Calculated properties

## α-Al<sub>2</sub>O<sub>3</sub> (space group R-3c), Co<sub>i</sub> center, ground-state structure at each charge state q
r2SCAN results
remark: not checked against measurements
lowest principal value of the elastic dipole (positive if it expands the crystal) (charge +3, Fermi level at the valence band top): 6.6 eV
middle principal value of the elastic dipole (positive if it expands the crystal) (charge +3, Fermi level at the valence band top): 6.6 eV
highest principal value of the elastic dipole (positive if it expands the crystal) (charge +3, Fermi level at the valence band top): 46.3 eV

## HF attack on a B(OH)<sub>2</sub>-OB(OH)<sub>2</sub> cluster representing B<sub>2</sub>O<sub>3</sub> with B–O bond rupture in aqueous medium, microsolvated by 3 extra waters, 1 mol/L etchant, associative route
r2SCAN-D4/SMD//B3LYP-D4 results
remark: this method missed its lab check; the change with temperature is unreliable
log10 of the Eyring rate per bond in s⁻¹ (80 °C, 1 mol/L of etchant): 5.2

## a-InGaZnO<sub>4</sub> (cooling rate 270 K/ps), In atom (neighbours O at 2.11, 2.20, 2.22 and 2.49 Å; nearest metal Zn at 2.80 Å; 3.05 Å from the defect) with the most spin in its sphere at an O vacancy holding one H (charge 0; as H on metal; the missing O was bonded to 2 In and 2 Zn; nearest metals Zn at 1.7 Å, Zn at 1.7 Å, In at 2.7 Å, Ga at 3.0 Å and In at 3.2 Å)
LAK on r2SCAN geometries results
remark: not checked against measurements; a learned potential made the glass; the structure isn't a minimum in HSE06; it may ionize in a larger cell; the isotropic part lacks core polarization; this form is never the stable one in HSE06
isotropic ¹¹⁵In hyperfine coupling: 5977 MHz
principal ¹¹⁵In hyperfine value (smallest in size): 5885 MHz
principal ¹¹⁵In hyperfine value (middle in size): 5893 MHz
principal ¹¹⁵In hyperfine value (largest in size): 6154 MHz

## gas-phase dissociation GaMe2(OH) → GaMe(OH) + CH3
CCSD(T)//ωB97X-D3(BJ) results
remark: not checked against measurements
bond dissociation energy at 0 K: 3.21 eV

## bare (-111) surface of monoclinic ZrO<sub>2</sub>, Cl atom (bonded to Si, and to Zr of the surface) of intact adsorbed SiMe3Cl, surface coverage 0.75 nm⁻²
r2SCAN on r2SCAN+rVV10 geometries results
remark: at best metastable, as a reacted form is lower
Bader charge of Cl (ground state): -0.78 e
Bader charge of Cl (with the core hole, counting its charge): -0.03 e
adsorbate's gain of Bader electrons with the core hole (which overstates the charge transfer): 0.11

## interstitial H near the interface of Al2O3 on Al0.25Ga0.75N(0001), 2.4 Å into the amorphous Al2O3 from interface 1, the Ga face, (0001), of Al0.25Ga0.75N against Al2O3, bonded to 1 O at charge +1, bonded to 3 Al at charge -1
HSE06 results
remark: one site in one model
net spin moment (charge state -1): 0.00 μB
length of the H atom's shortest bond, to Al (charge state -1): 1.7 Å
intrinsic atomic orbital (IAO) charge of the H atom (charge state -1): -0.26 e

## Si (space group Fd-3m), In on Si's site at the Lomer edge dislocation, Burgers vector 1/2⟨110⟩, line along ⟨110⟩, glide plane (001), core structure: 5/7 ring, one defect per 15.4 Å of line
r2SCAN results
remark: the crystal between the cell's cores is strongly sheared
distance from In to its nearest atom (at the core, charge -1): 2.6 Å
Löwdin charge of In (at the core, charge -1): -0.03 e
distance of its best site from the core's centre (charge -1): 3.0 Å
excess Voronoi volume of its best site in the clean core (charge -1): 20.7 %

## HfZrO<sub>4</sub> (hafnium zirconium oxide) (space group Pc), Vac<sub>O</sub> center, chemically ordered alloy, most stable configuration at every charge state
HSE06 results
remark: the supercell may bias an open shell's anisotropy; not checked against measurements
slope of the formation energy with tensile biaxial strain in the (001) plane (charge +1, Fermi level at the valence band top): 38 meV/%
slope of the formation energy with tensile strain under uniaxial stress along [100] (charge +1, Fermi level at the valence band top): -3 meV/%

## HN(CH<sub>3</sub>)<sub>2</sub> adsorbed at the Ni-terminated (100) face of δ-Ni<sub>2</sub>Si, with axes b < a < c
detailed balance with unit sticking on rev-vdW-DF2 results
remark: this method missed its lab check on binding energies
log10 of the desorption rate constant in s⁻¹ (200 °C): 1.6
log10 of the desorption rate constant in s⁻¹ (300 °C): 4.2
log10 of the desorption rate constant in s⁻¹ (400 °C): 5.9

## F at a subsurface interstitial site of the Al/Sc-terminated Al<sub>3</sub>Sc(111) surface, F coverage 4.6 atoms/nm² (4 per cell), most weakly bound atom at its most stable site 2.15–4.3 Å below the surface, the rest staying adsorbed
rev-vdW-DF2 results
largest displacement of a host atom (in the cell, from all its F atoms together): 0.36 Å
strain energy of the host lattice (in the cell, from all its F atoms together): 1.45 eV

## (100)-(2×1) Si<sub>0.5</sub>Ge<sub>0.5</sub> with one Cl on each dimer atom, etch step (*Si)SiCl3 → *SiCl + SiCl2(g) (SiCl2 leaving; once the site has reacted with 2 HCl), surface area of 1.22 nm² per cell
RPBE//r2SCAN+rVV10 results
remark: not checked against measurements; includes the strain of a crowded layer; one random arrangement of the alloy
reaction energy (to the adsorbed products, before desorption): 0.36 eV

## Co (space group Fm-3m), freestanding (111) thin film (t = 0.2 nm), 1-atomic-layer slab, [1-21] transport direction, 300 K
r2SCAN on rescaled PBEsol geometries results
remark: not checked against measurements
ballistic conductance per width (Fermi level shifted by -0.2 eV): 6.28 G₀/nm
ballistic conductance per width (Fermi level shifted by -0.1 eV): 6.34 G₀/nm
ballistic conductance per width (Fermi level shifted by +0.1 eV): 5.55 G₀/nm
ballistic conductance per width (Fermi level shifted by +0.2 eV): 5.45 G₀/nm

## Ru(0001)-(2×2) with 0.25 ML of O in hcp sites, C atom (bonded to 2 H and 2 C) of intact adsorbed Si(nPr)Cl3, surface coverage 0.99 nm⁻²
r2SCAN ΔSCF on r2SCAN+rVV10 geometries results
remark: its lab check passed, but had no case like this; at best metastable, as a reacted form is lower
core-level C 1s binding energy (from the Fermi level, calibrated to one measured line): 284.93 eV

## a free-standing (011) film of 8 cation layers cut from polar orthorhombic (Pca21) HfO2, polar axis c, with 1 H2O taken up on each face and 1 × (H⁺ taken off on the positive face and H⁺ added on the negative face) per 37 Å² cell
r2SCAN+rVV10 results
remark: not checked against measurements
mean bond length in cation layer 1 (counted from the polarization's positive face): 2.074 Å
mean bond length in cation layer 2 (counted from the polarization's positive face): 2.126 Å
mean bond length in cation layer 3 (counted from the polarization's positive face): 2.134 Å
mean bond length in cation layer 4 (counted from the polarization's positive face): 2.132 Å
mean bond length in cation layer 5 (counted from the polarization's positive face): 2.131 Å
mean bond length in cation layer 6 (counted from the polarization's positive face): 2.129 Å

## amorphous In-Ga-Zn oxide (In:Ga:Zn = 1:2:1), In atom (neighbours O at 2.08, 2.08, 2.14, 2.19 and 2.20 Å; nearest metal Ga at 3.23 Å), defect-free, quenched sample 3
r2SCAN results
remark: not checked against measurements; a learned potential made the glass
initial-state In 1s binding-energy shift (relative to its element's mean in the defect-free film): 0.35 eV

## the first transition state in the aqueous cleavage of the Si-O bond of Si(OH)3-OSn(OH)3 (a cluster model of a silicate of Sn) by OH⁻, 3 further explicit waters, etchant at 1 mol/L, associative path; at this point: Si-O forms and 2 H transfers
ωB97M-V/SMD//B3LYP-D4 results
Si-O Wiberg bond order (bond to the leaving group): 0.62
intrinsic atomic orbital charge on the central Si: 1.86 e
intrinsic atomic orbital charge on the leaving O: -0.92 e
Si-O Wiberg bond order (forming bond): 0.44

## F<sub>2</sub>(ads) on clean Cu(111), coverage 1.14 per nm², reacted: split into 2 × F (on Cu), 1 F-F bond opened
rev-vdW-DF2 results
shortest bond from adsorbate F to surface Cu: 2.02 Å

## (0001)-oriented wurtzite-phase ZnO, surface-hydroxylated to 5.6 bridging OH groups/nm², surface Zn atom (bonded to 3 O, and to F of the adsorbate; 1.2 Å below the adsorbate-free surface's top heavy atom) beside reacted HF (split into F (on Zn) and H (on O)), surface coverage 0.92 nm⁻²
r2SCAN ΔSCF on r2SCAN+rVV10 geometries results
remark: its lab check passed, but had no case like this; the slab has an unscreened polarization field; the slab's own field lowers the top's lines by roughly 0.2 eV against the substrate's; other products may be lower
core-level Zn 2p3/2 binding-energy shift (relative to the substrate's own line): 0.20 eV
initial-state part of the Zn 2p3/2 shift (relative to the substrate's own line): -0.15 eV

## monoclinic Hf<sub>0.5</sub>Zr<sub>0.5</sub>O<sub>2</sub> (P21/c) containing Mo substituents at 12.5% of cation sites, with charge neutrality kept by cation vacancies at 6.25% of cation sites, no applied stress, one SQS realization with cell contents Zr<sub>14</sub>Hf<sub>12</sub>Mo<sub>4</sub>O<sub>64</sub>
r2SCAN results
remark: not checked against measurements
mean optical permittivity: 4.91

## wurtzite GaN (space group P63mc), Mg on Ga's site next to a vacancy of Ga, charge -1, spin 3/2, about C1 symmetry, nucleus: N with 3 Ga at 1.93 Å, 3.51 Å from the atom with the most spin
PBEsol on HSE06 geometries results
isotropic ¹⁴N hyperfine coupling a: 7.94 MHz
axial ¹⁴N hyperfine coupling b (A∥ = a + 2b): 9.30 MHz
quadrupole coupling eQVzz/h of ¹⁴N: 2.23 MHz
net spin on the atom (in its Voronoi cell): 0.623 electrons

## clean RuAl(110), surface Ru atom (bonded to 6 Al and 4 Ru, and to O of the adsorbate; 0.1 Å above the adsorbate-free surface's top heavy atom) beside intact adsorbed MoOCl4, surface coverage 1.00 nm⁻²
PBEsol ΔSCF on r2SCAN+rVV10 geometries results
remark: its lab check passed, but had no case like this; at best metastable, as a reacted form is lower
core-level Ru 3d5/2 binding-energy shift (relative to the substrate's own line): 0.32 eV

## C49 ZrSi<sub>2</sub>
PBEsol results
remark: not checked against measurements
Fermi surface area summed over both spins: 12.4 Å⁻²
mean Fermi velocity: 6.53 ×10⁵ m/s
density of states at the Fermi level: 0.209 states/(eV atom)

## gaseous ZrCl2(OMe)2, name: dichlorodimethoxozirconium
ωB97M-V//ωB97X-D3(BJ) results
change in the cation's energy on relaxing from the neutral's geometry: -0.71 eV

## the reaction TaF* + H* → Ta* + HF* on N-terminated ε-TaN(10-11)
RPBE//rev-vdW-DF2 results
remark: freeing the products takes more than this barrier; a reactant or product has no intact minimum
activation barrier from the separately adsorbed reactants: 3.45 eV

## LaNiGa<sub>2</sub> intermetallic (space group Cmmm), DFT-r2SCAN optimised structure, a<sub>0</sub> < c<sub>0</sub> < b<sub>0</sub>
r2SCAN results
ballistic conductance per area (across the (111) plane): 0.642 ×10¹⁵ S/m²

## the gas-phase dissociation ZrCl3(NHMe)⁻ → ZrCl3 + NHMe⁻
ωB97M-V//ωB97X-D3(BJ) results
remark: not checked against measurements
dissociation energy at 0 K: 4.68 eV

## Mo(110) + (2×1)-O(3-fold hollow) at θ = 1/2, reaction aniline → NHPh* + H* (by N-H scission, on the surface's metal atoms), A = 1.12 nm² per cell
r2SCAN+rVV10 results
N-H distance at the transition state (a bond that the reaction breaks): 1.40 Å
lower bound on the transition state's imaginary frequency: 1408 cm-1
zero-point correction to the transition-state energy (relative to the separated reactants): -0.13 eV

## an extra O atom in amorphous Ta50C25N25, mean over cells, without zero-point energy
PBEsol on rescaled r2SCAN geometries results
remark: not checked against measurements; a most stable site has a host atom moved to another place, and a lower one may have been missed; a learned potential made the glass
solution energy at the most stable site (per atom, from triplet O2 gas): -3.94 eV

## gas-phase reaction CuCl(PEt3) → CuCl + PEt3
a collision-limit estimate on CCSD(T)//PBE0-D3(BJ) results
remark: not checked against measurements
log10 of an upper bound on the high-pressure rate constant in s⁻¹ (200 °C): -9.1
log10 of an upper bound on the high-pressure rate constant in s⁻¹ (300 °C): -4.4
log10 of an upper bound on the high-pressure rate constant in s⁻¹ (400 °C): -1.0

## single Ir atom on freestanding monolayer 1H-WSe<sub>2</sub> with one W and three adjacent Se atoms removed from the upper face, at the site where it settles coming from above
r2SCAN+rVV10 results
Bader charge of Ir: -0.35 e
Hirshfeld moment of Ir: 0.07 μB
net spin moment: 1 μB
shortest Ir-Se distance: 2.41 Å
shortest Ir-W distance: 2.76 Å

## polar orthorhombic (Pca21) Hf0.5Zr0.5O2 with Gd on 6.25% of the cation sites and compensating vacancies on 1.56% of the O sites, (111) film at -2% biaxial strain, one quasi-random Hf15Zr15Gd2O63 cell, uniform polarization reversal through the tetragonal structure
HSE06 on r2SCAN+rVV10 geometries results
remark: not checked against measurements
switching barrier: 42.7 meV per formula unit

## ScAgSn intermetallic (space group P-62m), r2SCAN lattice parameters and atomic positions
r2SCAN + SOC + Boltzmann transport with a constant relaxation time results
remark: the same calculation in r2SCAN missed its lab check on Hall coefficients for a constant mean free path; so anisotropic that a polycrystal's value can lie far from the mean
ordinary weak-field Hall coefficient at 295 K (negative if electron-like) (field along a): -18.6 ×10⁻¹⁰ m³/C
ordinary weak-field Hall coefficient at 295 K (negative if electron-like) (field along c): 61.2 ×10⁻¹⁰ m³/C
ordinary weak-field Hall coefficient at 295 K (negative if electron-like) (averaged over directions): 8.03 ×10⁻¹⁰ m³/C